First-principles data

According to MACE-MPA-0+D3(BJ) (machine-learned potential), Al6 As6 Bi1 In2 Sb1 (Cm) (+1.5% shear, axes [100] and [010]) has an energy relative to the unstrained cell of 0.390 meV/atom and a shear stress of 0.323 GPa.
At the EAM (force field) level, Co1 Cu3 Ni4 (P2/m) (+2% biaxial strain in (001), no Poisson relaxation) shows an energy relative to the unstrained cell of 9.748 meV/atom and a mean in-plane stress, positive in tension of 6.329 GPa.
According to EAM (force field), C14 Laves phase TaCo₂ (+3.6% biaxial strain in (101̄0), no Poisson relaxation) has an energy relative to the unstrained cell of 41.47 meV/atom and a mean in-plane stress, positive in tension of 13.02 GPa.
According to EAM (force field), Mo2 Ni1 (I4/mcm) (+1.6% biaxial strain parallel to (001)) has an energy relative to the unstrained cell of 10.28 meV/atom and a mean in-plane stress, positive in tension of 7.124 GPa.
According to PET-OMat-S (machine-learned potential), MnIrPt6 (I4/mmm) (+2.4% biaxial strain in the (001) plane, other dimensions held) has an energy relative to the unstrained cell of 25.50 meV/atom and a mean in-plane stress, positive in tension of 10.66 GPa.
At the GGA-PBEsol level, Ba1 O3 Ti1 (Amm2) (+5.4% shear, axes [001] and [010]) shows an energy relative to the unstrained cell of 3.609 meV/atom and a shear stress of 2.139 GPa.
At the rev-vdW-DF2 level, ordered Hf₀.₂₅Zr₀.₇₅S₂ (C2/m) (+5.4% shear, axes [010] and [100]) shows an energy relative to the unstrained cell of 3.185 meV/atom and a shear stress of 0.831 GPa.
At the r²SCAN level, Hg2 Mg1 S1 Te2 (I4̄m2) (+1% biaxial strain parallel to (110)) shows an energy relative to the unstrained cell of 0.726 meV/atom and a mean in-plane stress, positive in tension of 0.373 GPa.
According to GFN1-xTB (tight binding), Bi8 Te3 (R3̄m) (-3% strain along the [0001] axis, no transverse cell relaxation) has an energy relative to the unstrained cell of 8.201 meV/atom and a uniaxial stress, positive in tension of -2.797 GPa.
According to r²SCAN, Ba2ZnF6 (I4/mmm) (-3% biaxial strain in the (110) plane, other dimensions held) has an energy relative to the unstrained cell of 15.30 meV/atom and a mean in-plane stress, positive in tension of -5.193 GPa.
At the PET-OMat-S (machine-learned potential) level, Ir1 Ni1 Sr1 (Imma) (+1.6% [100] uniaxial strain) shows an energy relative to the unstrained cell of 2.452 meV/atom and a uniaxial stress, positive in tension of 2.659 GPa.
According to MACE-MPA-0 (machine-learned potential), L21 MnCo₂Al (+1.6% biaxial strain in (110), no Poisson relaxation) has an energy relative to the unstrained cell of 7.840 meV/atom and a mean in-plane stress, positive in tension of 6.421 GPa.
According to SevenNet-0 (machine-learned potential), Cu1 O3 Sr2 (Immm) (+1.5% biaxial strain parallel to (100)) has an energy relative to the unstrained cell of 4.665 meV/atom and a mean in-plane stress, positive in tension of 3.259 GPa.
According to PET-OMAD-S (machine-learned potential), TiNbGe2Si2 (C2) (-1.6% uniaxial strain along [010]) has an energy relative to the unstrained cell of 3.001 meV/atom and a uniaxial stress, positive in tension of -4.052 GPa.
According to SevenNet-0 (machine-learned potential), ScCo2C (P6222) (+2.4% uniaxial strain along [1-100]) has an energy relative to the unstrained cell of 1.517 meV/atom and a uniaxial stress, positive in tension of 1.734 GPa.
At the CHGNet 0.3.0 (machine-learned potential) level, Pt2Sn3 (P21/m) (-1.5% biaxial strain in the (010) plane) shows an energy relative to the unstrained cell of 0.722 meV/atom and a mean in-plane stress, positive in tension of -0.351 GPa.